{"compound": "Na atom dissolved interstitially in amorphous Ti₄₂Si₈N₅₀", "system": "relaxed from the largest voids, mean over sites", "method": "PBEsol on r2SCAN geometries", "remark": "not checked against measurements; a learned potential made the glass", "E_sol vs. bulk Na [eV]": -0.35}